Computed values

Task: estimate the DFT (r2SCAN) result for the (001) surface of RbReO4 (I41/a) (13.0 Å film).
Answer: CBM depth below vacuum 3.10 eV

Task: estimate the DFT (r2SCAN) result for Ni3AuPb6 (C2/m).
Answer: atomic volume 22.5 A^3/atom